First-principles data

SiO2(101) surface (α-cristobalite) bearing 4.9 OH/nm² as single silanols, reaction O-Zr(C5H5)(NMe2)2* + O3 → O-Zr(NMe2)2(C5H5O3)* (oxidant's insertion; following O-H* + ZrCp(NMe2)3 → O-Zr(C5H5)(NMe2)2* + HNMe2; the grafted Zr is bonded to one O of the surface), 1.63 nm² simulation cell by RPBE//r2SCAN+rVV10 (remark: not checked against measurements; an electron probably moves on adsorption; the surface has already gained unpaired spins) → adsorption energy before reaction (negative if bound) -0.35 eV
Si(100)-(2×1), with one F on each dimer atom, etch step F2(g) → F (on a further Si and a further Si) + F (on a further Si), with the surface's Si-Si parted (the first reaction of F2 near the Si-Ge back bond of (*Ge)SiF3; once the site has reacted with 2 F2; Ge in place of two of the site's Si neighbours), 1.18 nm² cell by HSE06-D3(BJ)//r2SCAN+rVV10 (remark: not checked against measurements) → adsorption energy before reaction (negative if bound) -0.05 eV, reaction energy relative to the separated reactants -5.47 eV
(2×1)-reconstructed Ge(100) surface with each dimer atom capped by a single H, etch step (*Ge)GeF3 + HCl(g) → *GeH + GeClF3(g) (HCl breaking the last Ge-Ge back bond; once the site has reacted with 2 HF), lateral cell size: 1.28 nm² by RPBE//r2SCAN+rVV10 (remark: not checked against measurements) → reactant adsorption energy (negative if bound) 0.01 eV, reaction energy E_rxn (separated reactants to separated products, best of the sites sampled) -0.19 eV
Si0.5Ge0.5(100)(2×1) with one Cl per dimer atom, etch step (*Si)2GeCl2 + Cl2(g) → (*Si)GeCl3 + *SiCl (Cl2 breaking the Ge-Si back bond; once the site has reacted with 1 Cl2), bonded neighbors of one Ge in the initial state: Cl (2.14 Å), Cl (2.24 Å), Si (2.37 Å), Si (2.46 Å), lateral cell area 1.22 nm² by HSE06-D3(BJ)//r2SCAN+rVV10 (remark: not checked against measurements; includes the strain of a crowded layer; one random arrangement of the alloy) → adsorption energy before reaction (negative if bound) -0.22 eV, reaction energy relative to the separated reactants -2.38 eV
O(2×2)/Ru(0001) (θ = 0.25 ML, hcp hollow), reaction MeOH → OMe* + H* (dissociative adsorption), 1.01 nm² simulation cell by rev-vdW-DF2//r2SCAN+rVV10 (remark: not checked against measurements) → adsorption energy before reaction (negative if bound) -0.97 eV, reaction energy from separated reactants to product -0.31 eV, energy of the product at the best site found, relative to the separated reactants -0.91 eV
Cl-terminated Si(001)-(2×1) with one subsurface C atom directly below the reaction site, reaction GeH4(g) + Cl* → H* + GeH3Cl(g) (exchange with a surface group; the two bonds swap partners) at a surface Si atom, 2.36 nm² simulation cell by ωB97M-V//r2SCAN+rVV10 (remark: not checked against measurements) → adsorption energy before reaction (negative if bound) -0.17 eV, reaction energy ΔE, separated reactants → separated products 0.22 eV, energy change from separated reactants to products still adsorbed on the surface -0.05 eV, energy needed to release the adsorbed product into the gas phase 0.26 eV
a-HfO2 with an areal fluorine density of 6.7×10¹⁴ cm⁻², ligand transfer F* + AlH(CH3)2 → H* + AlF(CH3)2, which hands H to a top Hf atom (originally bonded to 5 F and 1 O), in-plane supercell area: 1.19 nm2 by ωB97M-V//r2SCAN+rVV10 (remark: not checked against measurements; one patch of a glass that a learned potential made; the surface is metastable, as it has a lower form) → adsorption energy before reaction (negative if bound) -1.91 eV, overall reaction energy, separated reactants to separated products 0.20 eV, reaction energy with products still adsorbed, relative to the separated reactants -1.50 eV, energy of the desorbed gaseous product relative to its adsorbed state 1.70 eV
β-Si3N4(0001), surface coverage 6.0 NH2 nm⁻² and 6.0 NH nm⁻², reaction N-SiH2I* + NH3 → N-SiH2(NH2)* + HI (co-reactant's ligand exchange; following N-H* + SiH2I2 → N-SiH2I* + HI; the grafted Si is bonded to one NH of the surface), 1.50 nm² simulation cell by HSE06-D3(BJ)//r2SCAN+rVV10 (remark: not checked against measurements) → adsorption energy before reaction (negative if bound) -0.34 eV, reaction energy ΔE, separated reactants → separated products 0.61 eV, energy change from separated reactants to products still adsorbed on the surface -0.60 eV, energy needed to release the adsorbed product into the gas phase 1.21 eV